KBrF2 (P63/mmc), on the lattice of RbBrF2 / PBE0-1/3+SOC / calculated VBM–CBM gap: 5.9 eV
Hf3MgN4 (Pm-3m) / SCAN / calculated VBM–CBM gap: 0.0 eV
PbAgBaNaSe4 (I-4) / HISS / calculated VBM–CBM gap: 1.6 eV
Al2ScN3 (Immm) / r2SCANh / calculated VBM–CBM gap: 2.6 eV
ordered Ge0.25Si0.75 (R3m) / mTASK / calculated VBM–CBM gap: 1.3 eV
Y4MgAg (P4/mmm) / HSE06 / calculated VBM–CBM gap: 0.0 eV
InZnScLu (I4/mmm), +1.5% biaxial strain parallel to (110) / HISS+SOC / calculated VBM–CBM gap: 0.0 eV
CsCuCdS2 (Cmme) / HSE06 / calculated VBM–CBM gap: 3.2 eV